Within rev-vdW-DF2, monoclinic In2Ga2S5Se (C2, no. 5) (remark: doubtful: it includes the strain energy of another functional's geometry) is found to have a ΔEf of -0.6 eV per atom.
Pb4C3Ge (I-42m) was studied in DFT (r2SCAN), where its ΔEf equals 1.2 eV per atom.
Within AM05, tetragonal Hf4ZrRh (P4/mmm, no. 123) (remark: doubtful: it includes the strain energy of another functional's geometry) is found to have a ΔEf of -0.3 eV per atom.
Within PBEsol+D3(BJ), rhombohedral LiCdTeI (R3m, no. 160) is found to have a ΔEf of -0.8 eV per atom.
Within r2SCAN+D3(BJ), Al3Ge (Pm-3m) is found to have a ΔEf of 0.2 eV per atom.
Within rVV10, tetragonal CaMgZn2In (I-4m2, no. 119) is found to have a ΔEf of -0.2 eV per atom.
Within WC, hexagonal Zr4In3 (P6/mmm, no. 191) is found to have a ΔEf of -0.3 eV per atom.
HfRu2Ge (P4/mmm) was studied in RPA@r2SCAN, where its ΔEf equals -0.6 eV per atom.
orthorhombic TaRu4Al3 (Pmmm, no. 47) was studied in SevenNet-0 (machine-learned potential), where its ΔEf equals -0.7 eV per atom.
Within PET-OMat-S (machine-learned potential), monoclinic Ge2BiInTe5 (Cm, no. 8) is found to have a ΔEf of -0.1 eV per atom.
Within HSE06+D3(BJ), VSe2 (P63mc) is found to have a ΔEf of -0.8 eV per atom.
cubic ScIrRh6 (Fm-3m, no. 225) was studied in r2SCAN+SOC, where its ΔEf equals -0.4 eV per atom.
tetragonal Ag2LiAsSe4 (I-4, no. 82) was studied in DFT (r2SCAN), where its ΔEf equals -0.4 eV per atom.
Within DFT (PBEsol), Fe3PdO (Pm-3m) is found to have a ΔEf of -0.3 eV per atom.
K4Na4SOSe2 (I4mm) was studied in AM05, where its ΔEf equals -1.1 eV per atom.
Within hybrid DFT (HSE06), hexagonal ZrRuC (P-62m, no. 189) (remark: doubtful: it includes the strain energy of another functional's geometry) is found to have a ΔEf of -0.4 eV per atom.
tetragonal Pd4SO3 (I-42m, no. 121) was studied in DFT (r2SCAN), where its ΔEf equals -0.6 eV per atom.
Within DFT (PBEsol), rhombohedral Ba2Mg3Zn (R-3m, no. 166) is found to have a ΔEf of -0.1 eV per atom.
Within hybrid DFT (HSE06), tetragonal HfWO4 (I4_1md, no. 109) is found to have a ΔEf of -2.6 eV per atom.
Nb4Ta4SiGe3 (Amm2) was studied in rMS-RPBEl (remark: doubtful: it includes the strain energy of another functional's geometry), where its ΔEf equals -0.4 eV per atom.
Within hybrid DFT (HSE06), cubic Cu3VS4 (P-43m, no. 215) is found to have a ΔEf of -0.6 eV per atom.
orthorhombic Ge3Pb2C3 (Fmm2, no. 42) was studied in DFT (r2SCAN), where its ΔEf equals 0.9 eV per atom.
orthorhombic Mg2CdZn2Se5 (Imm2, no. 44) was studied in DFT (r2SCAN), where its ΔEf equals -1.1 eV per atom.
Within TM, orthorhombic Hf2ZrTaSi2 (Fmm2, no. 42) is found to have a ΔEf of -0.8 eV per atom.